Calculated properties

r2SCAN+rVV10 gives Pb2(AsF6)(HF2)F2 (P-1) a volume of 13 Å³ per atom.